We ran r²SCAN+rVV10 on ZrSn4S8Se2 in P3m1 and found that its computed smallest direct gap is 1.320 eV.

When KNbO3 in P4mm (+2.25% biaxial strain in the (001) plane, other dimensions held) is calculated with HSE06@PBE, the computed smallest direct gap is 4.113 eV.

When BeZn3O4 in P3m1 is calculated with HSE06@PBE, the computed smallest direct gap is 3.147 eV.

We ran PBE on cubic Rb<sub>2</sub>AgSbCl<sub>6</sub> and found that its computed smallest direct gap is 2.343 eV.

We ran HSEsol on 2H-tungsten(IV) telluride and found that its computed smallest direct gap is 1.364 eV.

We ran LAK on magnesium chromate(VI) in I4<sub>1</sub>/amd, #141 and found that its computed smallest direct gap is 2.254 eV.

When Al<sub>2</sub>CTe in R3m, #160 is calculated with r2SCAN, the computed smallest direct gap is 0.736 eV.

We ran PW91 on cubic perovskite calcium metastannate and found that its computed smallest direct gap is 2.314 eV.